Simulation summary

[DFT (PBEsol)] GeSi5Sn6 [Pm], V_Sn[0] (site 2 of 6), 24-atom cell: density of states within about 0.4 eV of the Fermi energy = 0.261 states/eV per atom
[HSE06 hybrid DFT] ZnInNO [Pca21], (100) surface, 11.7 Å film: calculated energy band gap = 1.42 eV